Relaxed structures from a DFT study of a Si vacancy near the interface of Al2O3 on Si(001)

They can include metastable forms and reference structures, such as a clean host or a free molecule. Learned potentials proposed many of the starting structures, and made any amorphous part.

A periodic cell (Al54H4O93Si103, charge -1, net moment 1 μB), relaxed in r2SCAN:
254
Lattice="10.8885 0 0 0 10.8885 0 0.0498 0.3116 31.9149" pbc="T T T"
O 1.446 4.243 0.05
O 4.042 7.099 0.098
Si 8.374 2.581 0.54
Si 0.235 5.295 0.524
Si 5.108 5.921 0.519
Si 6.016 10.432 0.491
Si 7.748 8.764 0.622
Si 10.704 0.446 0.662
Si 2.567 3.187 0.673
Si 3.047 8.261 0.697
Si 6.879 1.338 1.835
Si 1.392 6.964 1.79
Si 6.815 6.973 1.817
Si 1.442 1.549 1.938
Si 9.57 4.163 1.869
Si 9.508 9.697 1.861
Si 4.111 4.338 1.964
Si 4.321 9.677 1.987
Si 5.526 2.842 3.134
Si 8.214 5.593 3.144
Si 2.853 0.157 3.212
Si 0.047 8.318 3.153
Si 8.225 0.135 3.33
Si 0.022 2.854 3.304
Si 2.719 5.66 3.291
Si 5.556 8.266 3.351
Si 6.87 4.219 4.524
Si 9.571 6.96 4.538
Si 1.433 9.675 4.529
Si 4.168 1.539 4.574
Si 1.397 4.247 4.621
Si 9.585 1.498 4.663
Si 4.122 6.956 4.65
Si 6.898 9.64 4.681
Si 0.092 0.127 5.943
Si 2.789 2.877 5.942
Si 0.036 5.615 5.943
Si 5.509 5.562 5.928
Si 5.506 0.157 5.955
Si 8.214 2.893 5.952
Si 2.768 8.339 5.955
Si 8.263 8.285 5.99
Si 1.437 1.5 7.308
Si 6.868 1.519 7.314
Si 4.153 4.226 7.3
Si 9.581 4.247 7.314
Si 6.867 6.923 7.311
Si 1.417 6.964 7.307
Si 4.137 9.684 7.314
Si 9.627 9.668 7.315
Si 2.795 5.591 8.648
Si 2.787 0.142 8.679
Si 8.252 0.151 8.651
Si 0.061 2.867 8.658
Si 5.507 2.881 8.663
Si 8.232 5.592 8.686
Si 0.078 8.321 8.677
Si 5.505 8.306 8.661
Si 4.155 1.515 10.004
Si 9.587 1.514 10.042
Si 1.431 4.234 10.008
Si 6.879 4.223 10.033
Si 4.152 6.933 10.033
Si 9.596 6.978 10.023
Si 1.428 9.665 10.047
Si 6.894 9.672 10.004
Si 5.556 0.185 11.333
Si 0.052 0.134 11.399
Si 2.787 2.852 11.358
Si 8.22 2.876 11.416
Si 0.071 5.614 11.353
Si 5.548 5.59 11.4
Si 2.779 8.281 11.389
Si 8.239 8.325 11.401
Si 4.2 9.689 12.614
Si 1.408 1.52 12.727
Si 4.193 4.165 12.696
Si 9.58 4.304 12.714
Si 6.87 1.502 12.794
Si 1.405 6.924 12.774
Si 6.934 6.941 12.785
Si 9.577 9.675 12.795
Si 10.901 2.923 14.031
Si 2.85 5.514 14.016
Si 5.545 8.403 14.023
Si 2.839 10.984 13.982
Si 8.261 0.208 14.201
Si 5.525 2.87 14.18
Si 8.277 5.591 14.215
Si 10.901 8.28 14.159
Si 4.175 6.988 15.245
Si 4.087 1.46 15.414
Si 1.503 4.135 15.371
Si 1.468 9.672 15.351
Si 9.552 1.7 15.517
Si 6.922 9.651 15.472
Si 6.899 4.206 15.56
Si 9.575 6.983 15.68
Si 0.463 0.567 16.415
Si 2.206 2.191 16.638
Si 5.688 5.895 16.623
Si 2.688 8.129 16.625
Si 0.513 5.776 16.761
Si 7.992 2.724 17.107
O 1.565 6.996 17.082
Si 7.883 8.177 17.105
O 6.807 6.949 17.264
O 7.053 1.465 17.437
H 4.884 5.333 17.724
H 0.09 0.216 17.808
O 3.574 8.65 17.833
O 0.404 5.038 18.205
O 2.182 2.328 18.277
O 8.424 3.457 18.466
O 8.326 8.836 18.485
O 5.189 0.37 19.033
Al 6.785 1.039 19.176
Al 0.991 3.607 19.279
O 1.444 10.016 19.273
Al 1.596 0.835 19.37
Al 3.734 8.296 19.516
O 8.587 0.618 19.625
O 2.434 4.654 19.611
O 5.465 7.695 19.63
O 0.264 2.014 19.651
O 5.295 4.817 19.788
Al 1.144 6.041 19.797
O 7.886 5.629 19.886
O 2.224 7.474 20.009
Al 7.711 3.79 20.135
Al 6.226 6.192 20.065
O 10.665 7.198 20.11
Al 8.498 9.712 20.064
O 6.579 2.409 20.283
Al 0.803 8.786 20.367
Al 4.404 11.058 20.523
O 2.816 1 20.613
Al 9.737 1.551 20.611
Al 3.848 4.449 20.586
O 0.232 4.667 20.592
Al 9.101 6.626 20.746
O 10.103 9.641 20.805
O 6.9 10.198 20.841
O 4.214 9.34 20.879
O 8.066 8.056 21.148
Al 5.965 8.661 21.128
O 9.08 3.131 21.189
O 4.114 3.073 21.638
O 6.05 6.639 21.815
O 10.573 0.923 22.033
Al 5.841 2.514 22.024
O 3.357 5.508 22.033
O 5.079 0.791 22.056
Al 2.874 1.871 22.132
O 6.921 4.074 22.084
O 1.323 9.209 22.123
Al 10.403 4.396 22.167
O 9.071 5.665 22.263
O 1.533 3.072 22.426
Al 10.568 10.031 22.529
Al 6.677 10.869 22.718
Al 4.606 6.466 22.793
O 7.345 1.642 22.851
Al 8.183 8.415 22.935
O 6.207 9.03 22.905
Al 8.294 3.09 22.99
Al 2.154 4.617 23
O 0.695 5.568 23.078
Al 7.204 5.555 23.133
O 9.979 8.277 23.197
O 8.368 10.192 23.248
O 3.944 7.95 23.336
O 2.153 0.851 23.374
Al 2.406 8.789 23.409
Al 0.409 1.771 23.51
O 10.045 3.137 23.479
Al 10.897 6.975 23.949
O 5.304 2.76 23.977
O 5.471 5.585 24.019
O 7.678 7.097 24.01
Al 4.995 9.176 24.328
O 10.71 10.831 24.256
O 7.931 4.319 24.351
O 2.982 4.149 24.471
O 5.762 10.814 24.504
O 1.448 7.836 24.575
Al 4.754 4.209 24.727
O 3.18 9.731 24.792
Al 9.094 10.49 24.841
Al 5.107 1.413 25.049
Al 2.156 0.439 25.116
O 1.037 2.039 25.333
O 10.255 6.154 25.377
Al 8.862 5.067 25.603
O 3.472 1.574 25.686
Al 7.391 7.668 25.669
O 5.709 8.277 25.708
O 8.53 9.049 25.727
Al 2.325 3.13 25.852
O 8.57 0.609 26.22
Al 2.014 8.457 26.175
O 1.417 10.227 26.448
O 4.512 4.357 26.508
O 7.726 6.101 26.486
O 5.879 2.016 26.558
O 1.847 4.883 26.639
O 9.866 4.237 26.834
O 3.465 7.439 26.782
Al 0.274 5.763 26.928
Al 3.409 5.709 27.068
Al 7.349 1.371 27.179
O 0.806 7.535 27.188
Al 8.225 9.755 27.385
Al 5.18 8.11 27.455
O 2.762 2.87 27.717
Al 4.737 2.858 27.666
O 7.253 8.302 27.747
Al 0.391 10.878 27.729
Al 9.66 2.983 27.996
O 9.936 9.731 27.989
O 7.954 2.648 28.187
Al 7.618 6.603 28.201
O 7.045 10.896 28.231
O 10.608 1.531 28.34
O 5.655 6.542 28.289
O 4.669 9.413 28.433
Al 10.654 8.14 28.492
O 9.438 6.903 28.561
O 0.503 5.251 28.704
O 4.437 1.35 28.787
Al 1.901 4.207 28.772
Al 2.709 1.546 28.941
O 3.321 5.276 28.851
O 1.791 10.952 28.925
O 5.602 3.764 28.965
Al 5.454 10.756 29.125
O 7.958 5.231 29.32
Al 4.999 5.384 29.415
Al 7.284 3.639 29.532
Al 9.811 5.417 29.625
O 9.895 3.519 29.691
O 1.648 2.719 29.86
O 0.572 8.575 29.91
Al 10.866 2.09 30.155
Al 1.411 9.947 30.358
O 5.714 10.929 30.847
O 0.406 0.443 31.02
O 5.526 5.54 31.036
O 7.527 3.16 31.161
O 10.275 6.018 31.187
H 8.213 8.705 31.151
H 3.427 2.876 31.506
O 2.628 9.637 31.499
O 9.789 1.989 31.885

A periodic cell (Al54H4O93Si103), relaxed in r2SCAN:
254
Lattice="10.8885 0 0 0 10.8885 0 0.0498 0.3116 31.9149" pbc="T T T"
O 1.477 4.243 0.002
O 4.06 7.08 0.085
Si 8.375 2.569 0.54
Si 0.255 5.284 0.513
Si 5.127 5.905 0.517
Si 6.015 10.422 0.483
Si 7.749 8.753 0.618
Si 10.707 0.425 0.675
Si 2.582 3.181 0.673
Si 3.063 8.244 0.682
Si 6.882 1.324 1.83
Si 1.405 6.953 1.781
Si 6.828 6.957 1.82
Si 1.452 1.539 1.938
Si 9.588 4.146 1.864
Si 9.51 9.678 1.866
Si 4.126 4.326 1.965
Si 4.325 9.662 1.983
Si 5.538 2.825 3.137
Si 8.23 5.576 3.149
Si 2.862 0.142 3.22
Si 0.059 8.299 3.153
Si 8.23 0.124 3.328
Si 0.034 2.84 3.312
Si 2.73 5.651 3.287
Si 5.562 8.251 3.353
Si 6.884 4.197 4.532
Si 9.59 6.942 4.545
Si 1.44 9.654 4.538
Si 4.188 1.518 4.583
Si 1.416 4.237 4.623
Si 9.593 1.478 4.668
Si 4.13 6.938 4.657
Si 6.908 9.627 4.678
Si 2.81 2.865 5.941
Si 5.515 5.538 5.935
Si 0.093 0.101 5.955
Si 5.528 0.137 5.972
Si 8.227 2.87 5.967
Si 0.056 5.598 5.956
Si 2.777 8.317 5.968
Si 8.276 8.276 5.985
Si 1.452 1.487 7.29
Si 6.892 1.492 7.344
Si 4.17 4.196 7.326
Si 9.601 4.226 7.322
Si 1.433 6.942 7.335
Si 6.883 6.911 7.294
Si 9.629 9.643 7.342
Si 4.154 9.659 7.323
Si 2.797 0.137 8.661
Si 8.272 0.129 8.705
Si 0.092 2.842 8.659
Si 5.531 2.85 8.696
Si 2.806 5.558 8.682
Si 8.243 5.586 8.668
Si 0.083 8.293 8.706
Si 5.526 8.27 8.663
Si 4.15 1.48 10.025
Si 1.44 4.189 10.048
Si 6.918 4.223 10.031
Si 4.193 6.892 10.049
Si 9.597 6.931 10.048
Si 6.888 9.629 10.033
Si 1.441 9.678 10.032
Si 9.651 1.498 10.075
Si 2.788 8.271 11.327
Si 5.515 0.122 11.36
Si 2.806 2.817 11.411
Si 8.297 2.912 11.399
Si 0.049 5.544 11.393
Si 5.576 5.53 11.436
Si 8.252 8.287 11.421
Si 0.13 0.139 11.458
Si 6.897 1.531 12.654
Si 1.433 6.915 12.678
Si 4.122 9.623 12.675
Si 4.209 4.126 12.764
Si 6.945 6.889 12.817
Si 9.611 9.663 12.774
Si 1.484 1.508 12.865
Si 9.641 4.22 12.871
Si 8.262 0.267 14.032
Si 2.796 5.511 13.974
Si 5.537 8.323 14.014
Si 0.076 8.235 14.074
Si 5.578 2.76 14.175
Si 2.869 10.961 14.163
Si 0.166 2.907 14.257
Si 8.286 5.587 14.305
Si 6.6 10.019 15.239
Si 4.08 6.946 15.269
Si 4.808 0.815 15.368
Si 1.385 9.642 15.428
Si 9.552 1.587 15.538
Si 1.746 4.15 15.524
Si 6.914 4.057 15.62
Si 9.669 7.01 15.659
Si 5.549 5.677 16.508
O 7.298 9.356 16.574
Si 10.483 10.617 16.573
Si 0.585 5.794 16.692
Si 2.644 8.142 16.681
Si 8.841 8.906 16.976
Si 8.059 2.59 17.159
O 1.605 6.991 17.297
H 6.314 6.495 17.491
Si 4.141 0.917 17.601
O 7.08 1.364 17.596
O 3.58 8.788 17.826
H 10.85 0.182 17.932
O 2.613 1.175 17.874
O 0.238 5.124 18.162
O 8.572 3.33 18.508
O 8.819 8.702 18.561
O 4.962 0.629 18.964
Al 1.622 0.682 19.258
Al 6.987 0.9 19.322
Al 0.655 3.768 19.283
O 1.461 9.883 19.328
O 0.418 2.042 19.503
Al 3.725 8.265 19.477
O 2.257 4.527 19.553
O 5.112 4.851 19.575
Al 1.093 6.123 19.645
O 5.455 7.644 19.565
O 8.785 0.619 19.697
O 7.853 5.573 19.843
Al 6.171 6.11 19.999
O 2.273 7.415 20.044
Al 8.661 9.672 20.011
Al 7.81 3.726 20.132
O 10.675 7.266 20.13
O 6.875 10.151 20.192
O 6.633 2.358 20.273
Al 3.733 4.434 20.486
O 10.892 4.846 20.529
Al 0.817 8.747 20.457
Al 4.307 0.216 20.613
O 2.724 0.987 20.641
Al 9.916 1.573 20.616
Al 9.113 6.58 20.684
O 4.269 9.386 20.742
Al 6.052 8.725 20.926
O 10.165 9.66 20.916
O 8.076 8.105 21.109
O 9.167 3.1 21.21
O 4.076 3.034 21.535
O 6.087 6.587 21.747
O 5.261 0.763 21.961
Al 2.63 2.056 22.031
Al 5.844 2.535 22.009
O 6.942 4.063 22.022
O 3.379 5.521 21.953
O 10.706 0.976 22.056
O 1.414 3.345 22.209
Al 10.481 4.426 22.195
O 1.382 9.228 22.182
O 9.046 5.676 22.252
Al 10.651 10.072 22.573
Al 4.643 6.465 22.717
O 6.205 9.168 22.712
O 7.378 1.693 22.916
Al 8.216 8.448 22.891
Al 6.68 10.962 22.924
Al 8.326 3.137 22.994
Al 2.155 4.747 22.973
Al 7.22 5.583 23.072
O 0.699 5.689 23.067
O 8.344 10.228 23.249
O 3.987 7.94 23.307
O 9.994 8.347 23.259
O 2.103 1.116 23.408
Al 2.454 8.77 23.447
O 10.066 3.174 23.539
Al 0.321 1.755 23.671
O 5.269 2.751 23.923
O 5.461 5.565 23.959
Al 10.903 7.039 24.005
O 7.62 7.165 23.951
O 7.925 4.362 24.314
Al 5.005 9.205 24.255
O 10.682 10.888 24.279
O 2.948 4.107 24.384
O 5.789 10.846 24.53
O 1.483 7.875 24.631
O 3.256 9.888 24.599
Al 4.714 4.209 24.679
Al 9.071 10.492 24.855
Al 2.217 0.494 25.115
Al 5.107 1.455 25.067
O 1.018 2.046 25.438
O 10.236 6.173 25.382
Al 8.852 5.069 25.597
Al 7.369 7.679 25.64
O 3.487 1.63 25.733
O 5.691 8.309 25.654
O 8.512 9.056 25.715
Al 2.301 3.201 25.882
O 8.552 0.628 26.202
Al 1.963 8.414 26.276
O 7.702 6.108 26.447
O 1.474 10.213 26.418
O 5.895 2.058 26.545
O 4.443 4.345 26.46
O 1.835 4.953 26.51
O 9.851 4.231 26.823
O 3.451 7.453 26.784
Al 0.261 5.733 26.933
Al 3.369 5.712 27.075
Al 7.346 1.383 27.187
O 0.769 7.511 27.226
Al 5.177 8.12 27.428
Al 8.209 9.752 27.384
Al 4.704 2.861 27.651
O 7.232 8.291 27.711
Al 0.409 10.874 27.711
O 2.71 2.925 27.763
O 9.937 9.726 27.945
Al 9.669 2.976 28.003
O 7.959 2.646 28.196
Al 7.599 6.586 28.177
O 7.031 10.893 28.214
O 10.606 1.513 28.343
O 5.633 6.536 28.252
O 4.661 9.427 28.392
O 9.419 6.881 28.547
Al 10.611 8.137 28.516
O 4.415 1.351 28.75
O 0.514 5.211 28.689
Al 2.688 1.542 28.946
O 5.581 3.773 28.935
O 3.298 5.291 28.86
O 1.791 10.933 28.911
Al 1.901 4.192 28.952
Al 5.437 10.758 29.12
O 7.945 5.216 29.294
Al 4.991 5.395 29.411
Al 7.258 3.633 29.534
Al 9.799 5.397 29.626
O 9.908 3.509 29.691
O 1.638 2.669 29.923
O 0.544 8.58 29.912
Al 10.836 2.056 30.185
Al 1.41 9.936 30.364
O 5.704 10.931 30.834
O 0.404 0.414 31.026
O 5.542 5.534 31.02
H 8.215 8.69 31.145
O 7.536 3.154 31.152
O 10.297 6.006 31.166
H 3.455 2.877 31.509
O 2.657 9.602 31.459
O 9.79 1.966 31.873

A periodic cell (Al54H4O93Si103), relaxed in r2SCAN:
254
Lattice="10.8885 0 0 0 10.8885 0 0.0498 0.3116 31.9149" pbc="T T T"
O 4.094 7.085 0.086
Si 0.266 5.288 0.501
Si 5.155 5.907 0.536
Si 6.054 10.426 0.49
Si 8.385 2.573 0.571
Si 2.604 3.196 0.642
Si 7.79 8.755 0.616
Si 10.72 0.419 0.684
Si 3.09 8.241 0.69
Si 1.438 6.94 1.786
Si 6.875 6.954 1.815
Si 6.92 1.31 1.861
Si 1.493 1.537 1.911
Si 9.631 4.14 1.873
Si 9.544 9.669 1.882
Si 4.154 4.314 1.964
Si 4.367 9.655 1.983
Si 5.576 2.822 3.146
Si 8.279 5.575 3.15
Si 2.908 0.145 3.207
Si 0.105 8.294 3.161
Si 0.091 2.83 3.308
Si 2.772 5.636 3.295
Si 8.279 0.112 3.354
Si 5.615 8.245 3.351
Si 6.943 4.189 4.53
Si 1.504 9.647 4.533
Si 4.238 1.504 4.585
Si 1.475 4.211 4.635
Si 9.646 6.926 4.55
Si 9.665 1.464 4.676
Si 4.194 6.922 4.654
Si 6.964 9.603 4.696
Si 5.591 5.531 5.94
Si 0.175 0.09 5.963
Si 5.584 0.123 5.974
Si 2.877 2.843 5.96
Si 8.296 2.861 5.963
Si 0.118 5.58 5.957
Si 2.846 8.306 5.96
Si 8.343 8.251 6
Si 1.541 1.453 7.324
Si 6.966 1.473 7.331
Si 4.258 4.179 7.322
Si 9.677 4.203 7.327
Si 1.512 6.92 7.321
Si 6.964 6.882 7.325
Si 4.226 9.636 7.327
Si 9.717 9.617 7.336
Si 2.894 0.094 8.705
Si 8.354 0.104 8.677
Si 0.171 2.821 8.666
Si 5.625 2.838 8.694
Si 2.896 5.543 8.664
Si 8.339 5.553 8.7
Si 0.178 8.27 8.702
Si 5.603 8.26 8.673
Si 4.279 1.456 10.034
Si 1.544 4.174 10.03
Si 4.274 6.867 10.045
Si 6.986 9.622 10.027
Si 9.729 1.451 10.054
Si 7.023 4.172 10.062
Si 9.71 6.917 10.059
Si 1.537 9.61 10.073
Si 5.683 0.142 11.391
Si 2.898 2.784 11.38
Si 8.404 2.826 11.428
Si 0.194 5.541 11.394
Si 5.67 5.52 11.418
Si 2.906 8.218 11.393
Si 8.341 8.271 11.412
Si 0.185 10.974 11.445
Si 4.299 9.621 12.642
Si 4.338 4.064 12.707
Si 1.571 1.44 12.8
Si 7.08 1.471 12.811
Si 9.779 4.184 12.8
Si 1.56 6.848 12.786
Si 7.043 6.881 12.798
Si 9.668 9.638 12.806
Si 3.011 5.412 14.026
Si 5.7 8.384 14.025
Si 0.115 8.215 14.097
Si 3 10.934 14.077
Si 5.649 2.737 14.185
Si 0.269 2.845 14.188
Si 8.401 5.496 14.191
Si 8.4 0.15 14.274
Si 4.308 6.943 15.191
Si 1.54 9.583 15.342
Si 4.666 0.984 15.495
Si 1.846 4.01 15.526
Si 6.964 4.173 15.557
Si 9.726 6.883 15.583
Si 6.778 9.86 15.555
Si 9.762 1.638 15.668
Si 2.73 7.977 16.536
Si 5.847 5.961 16.612
Si 0.535 0.315 16.688
Si 0.616 5.643 16.782
Si 3.176 2.256 16.907
Si 8.097 8.187 16.924
Si 7.987 2.643 17.068
O 1.671 6.859 17.174
O 7.133 1.269 17.337
O 6.968 7.013 17.27
O 1.898 1.167 17.465
H 5.013 5.497 17.738
O 3.611 8.69 17.656
H 10.853 10.682 17.962
O 0.144 4.791 18.076
O 8.943 8.695 18.21
O 3.752 2.762 18.333
O 8.085 3.188 18.616
Al 7.211 0.928 19.058
Al 1.667 0.757 19.287
Al 0.899 3.905 19.356
Al 3.486 8.756 19.352
O 1.823 9.904 19.397
O 7.04 10.074 19.423
O 0.494 2.155 19.534
O 2.519 4.719 19.613
O 5.272 7.699 19.629
O 8.879 0.687 19.663
Al 4.073 3.816 19.749
O 5.679 4.578 19.682
Al 8.807 9.662 19.705
O 7.92 5.775 19.835
Al 6.171 6.255 19.979
O 5.986 1.699 20.08
Al 7.539 4.008 20.096
O 4.487 9.987 20.132
O 2.458 7.647 20.244
Al 6.019 9.086 20.412
Al 4.567 0.759 20.526
O 2.851 1.24 20.499
O 0.06 7.129 20.459
Al 0.943 8.743 20.466
Al 9.924 1.754 20.553
Al 1.706 6.086 20.607
Al 9.195 6.731 20.692
O 10.307 9.694 20.69
O 0.402 4.715 20.827
O 8.212 8.232 20.909
O 9.009 3.217 21.101
O 4.097 3.211 21.495
O 5.988 6.481 21.741
O 10.639 1.001 21.966
O 6.848 3.998 21.961
O 2.908 5.855 22.131
O 6.327 9.41 22.127
Al 2.862 1.905 22.178
Al 10.272 4.523 22.245
O 8.951 5.765 22.214
O 1.373 9.273 22.195
O 4.811 0.94 22.283
Al 5.646 2.635 22.27
Al 10.644 10.101 22.479
O 1.536 3.064 22.555
Al 4.474 6.578 22.64
Al 8.039 8.611 22.693
O 7.175 1.698 22.843
Al 8.213 3.113 22.922
Al 7.077 5.658 23.01
Al 6.489 10.962 22.979
Al 2.02 4.665 23.1
O 9.872 8.412 23.149
O 0.51 5.569 23.244
O 4.041 8.18 23.304
O 2.126 0.825 23.406
O 9.936 3.155 23.426
O 8.121 10.261 23.449
Al 0.372 1.842 23.505
Al 2.375 8.803 23.498
O 7.452 7.33 23.824
O 5.293 5.649 23.918
Al 10.752 7.08 23.981
O 5.196 2.836 24.07
O 7.833 4.439 24.236
O 10.63 10.889 24.194
O 2.917 4.168 24.499
O 1.369 7.85 24.593
O 5.551 10.78 24.55
Al 4.725 9.2 24.655
Al 4.65 4.331 24.79
Al 9.049 10.531 24.917
O 3.027 9.694 24.989
Al 4.941 1.451 25.125
Al 1.967 0.505 25.172
O 0.938 2.117 25.315
O 10.081 6.269 25.408
Al 7.338 7.727 25.539
Al 8.75 5.098 25.583
O 3.329 1.583 25.759
O 5.671 8.312 25.816
Al 2.203 3.221 25.911
O 8.422 9.114 25.871
O 8.552 0.824 26.121
Al 1.91 8.49 26.232
O 7.598 6.183 26.408
O 1.202 10.266 26.453
O 5.783 2.018 26.579
O 4.41 4.391 26.559
O 1.745 4.977 26.552
O 9.745 4.251 26.803
O 3.388 7.473 26.819
Al 0.163 5.792 26.948
Al 3.278 5.742 27.143
Al 7.302 1.394 27.153
O 0.721 7.56 27.211
Al 5.145 8.093 27.585
Al 8.111 9.655 27.574
Al 4.644 2.872 27.712
O 2.633 2.929 27.776
Al 0.27 10.858 27.821
Al 9.581 2.983 27.989
O 7.132 8.278 27.998
O 9.822 9.713 28.109
O 7.871 2.653 28.206
Al 7.538 6.564 28.187
O 6.967 10.908 28.184
O 5.548 6.475 28.279
O 10.52 1.525 28.37
O 9.4 6.838 28.488
Al 10.584 8.113 28.549
O 4.586 9.445 28.459
O 0.447 5.213 28.693
O 4.336 1.356 28.788
O 3.223 5.281 28.924
O 1.724 10.918 28.927
Al 2.605 1.534 28.954
O 5.525 3.747 29.003
Al 1.822 4.192 28.992
Al 5.387 10.784 29.15
O 7.898 5.212 29.298
Al 4.921 5.363 29.466
Al 7.213 3.628 29.577
Al 9.751 5.385 29.634
O 9.839 3.511 29.685
O 1.564 2.657 29.939
O 0.551 8.535 29.932
Al 10.763 2.056 30.201
Al 1.392 9.909 30.388
O 5.74 10.966 30.843
O 0.367 0.387 31.026
O 5.551 5.518 31.041
H 8.266 8.706 31.142
O 7.531 3.167 31.192
O 10.278 6 31.167
H 3.468 2.919 31.454
O 2.656 9.598 31.472
O 9.792 1.966 31.882
O 1.547 4.574 31.885
